Simulation summary

Q: What does scalar-relativistic CCSD(T) give for an isolated neutral Na–Kr atom pair (lowest electronic state found, classical scattering by the repulsive part of the potential, by centre-of-mass energy) (remark: not checked against measurements)?
A: The momentum-transfer cross section (at 100 eV) is 3.34 Å², the momentum-transfer cross section (at 300 eV) is 1.84 Å², the momentum-transfer cross section (at 1000 eV) is 0.907 Å² and the momentum-transfer cross section (at 3000 eV) is 0.408 Å².

Task: estimate the scalar-relativistic Hartree-Fock result for an isolated pair of neutral Ru and In atoms (lowest electronic state found, classical scattering by the repulsive part of the potential, by centre-of-mass energy) (remark: not checked against measurements).
Answer: momentum-transfer cross section (at 100 eV) 5.35 Å², momentum-transfer cross section (at 300 eV) 3.35 Å², momentum-transfer cross section (at 1000 eV) 1.87 Å² and momentum-transfer cross section (at 3000 eV) 1.03 Å²

Task: estimate the scalar-relativistic ωB97M-V result for an isolated neutral Fe–La atom pair (lowest electronic state found, classical scattering by the repulsive part of the potential, by centre-of-mass energy) (remark: not checked against measurements).
Answer: momentum-transfer cross section (at 100 eV) 3.97 Å², momentum-transfer cross section (at 300 eV) 2.64 Å², momentum-transfer cross section (at 1000 eV) 1.51 Å² and momentum-transfer cross section (at 3000 eV) 0.804 Å²

Q: What does scalar-relativistic CCSD(T) give for the isolated neutral Zn–Zn diatomic system (lowest electronic state found, classical scattering by the repulsive part of the potential, by centre-of-mass energy) (remark: not checked against measurements)?
A: The momentum-transfer cross section (at 100 eV) is 3.63 Å².

Q: What does scalar-relativistic CCSD(T) give for an isolated neutral Al–Pb atom pair (lowest electronic state found, classical scattering by the repulsive part of the potential, by centre-of-mass energy) (remark: not checked against measurements)?
A: The momentum-transfer cross section (at 100 eV) is 4.21 Å² and the momentum-transfer cross section (at 300 eV) is 2.58 Å².

Task: estimate the scalar-relativistic CCSD(T) result for an isolated neutral Br–Rb atom pair (lowest electronic state found, classical scattering by the repulsive part of the potential, by centre-of-mass energy) (remark: not checked against measurements).
Answer: momentum-transfer cross section (at 100 eV) 4.95 Å², momentum-transfer cross section (at 300 eV) 2.91 Å² and momentum-transfer cross section (at 1000 eV) 1.50 Å²

Q: What does scalar-relativistic PBE0 give for an isolated pair of neutral Sr and Pd atoms (lowest electronic state found, classical scattering by the repulsive part of the potential, by centre-of-mass energy) (remark: not checked against measurements)?
A: The momentum-transfer cross section (at 100 eV) is 4.62 Å², the momentum-transfer cross section (at 300 eV) is 3.03 Å², the momentum-transfer cross section (at 1000 eV) is 1.74 Å² and the momentum-transfer cross section (at 3000 eV) is 0.913 Å².

Q: What does scalar-relativistic LDA give for an isolated neutral Zr–Os atom pair (lowest electronic state found, classical scattering by the repulsive part of the potential, by centre-of-mass energy) (remark: not checked against measurements)?
A: The momentum-transfer cross section (at 100 eV) is 4.64 Å², the momentum-transfer cross section (at 300 eV) is 3.20 Å², the momentum-transfer cross section (at 1000 eV) is 1.91 Å² and the momentum-transfer cross section (at 3000 eV) is 1.07 Å².

Q: What does scalar-relativistic ωB97M-V give for an isolated neutral Zn–Tc atom pair (lowest electronic state found, classical scattering by the repulsive part of the potential, by centre-of-mass energy) (remark: not checked against measurements)?
A: The momentum-transfer cross section (at 100 eV) is 4.13 Å², the momentum-transfer cross section (at 300 eV) is 2.56 Å², the momentum-transfer cross section (at 1000 eV) is 1.41 Å² and the momentum-transfer cross section (at 3000 eV) is 0.771 Å².

Task: estimate the scalar-relativistic Hartree-Fock result for an isolated neutral Ge–Ta atom pair (lowest electronic state found, classical scattering by the repulsive part of the potential, by centre-of-mass energy) (remark: not checked against measurements).
Answer: momentum-transfer cross section (at 100 eV) 4.64 Å², momentum-transfer cross section (at 300 eV) 2.94 Å², momentum-transfer cross section (at 1000 eV) 1.66 Å² and momentum-transfer cross section (at 3000 eV) 0.933 Å²

Task: estimate the scalar-relativistic CCSD(T) result for an isolated neutral H–N atom pair (lowest electronic state found, classical scattering by the repulsive part of the potential, by centre-of-mass energy) (remark: not checked against measurements).
Answer: momentum-transfer cross section (at 100 eV) 0.380 Å², momentum-transfer cross section (at 300 eV) 0.143 Å² and momentum-transfer cross section (at 1000 eV) 0.0334 Å²

Task: estimate the scalar-relativistic PBE0 result for an isolated neutral In–Re atom pair (lowest electronic state found, classical scattering by the repulsive part of the potential, by centre-of-mass energy) (remark: not checked against measurements).
Answer: momentum-transfer cross section (at 100 eV) 5.54 Å², momentum-transfer cross section (at 300 eV) 3.56 Å², momentum-transfer cross section (at 1000 eV) 2.06 Å² and momentum-transfer cross section (at 3000 eV) 1.17 Å²